First-principles data

## Sr3SeTe2 (space group P-3m1)
PET-MAD-S 1.6 (machine-learned potential) results
remark: without LO-TO splitting
highest zone-center phonon frequency: 171 cm⁻¹

## B2 TiCu, using the TiRu cell parameters
DFT-r2SCAN results
remark: without LO-TO splitting
highest zone-center phonon frequency: 209 cm⁻¹